Calculations on a Zn atom (bonded to 4 O; 3.85 Å from the defect) at interstitial H (charge +1; as a hydroxyl; nearest metals Zn at 2.4 Å, Zn at 2.5 Å, In at 2.7 Å, Ga at 2.7 Å and Zn at 2.8 Å) in amorphous InGaZnO4 (cooled at 3 K/ps) with LAK on r2SCAN geometries (remark: such values missed their lab check; a learned potential made the glass; includes a lasting rearrangement of the glass) yield a quadrupole coupling C_Q of ⁶⁷Zn of 14.4 MHz.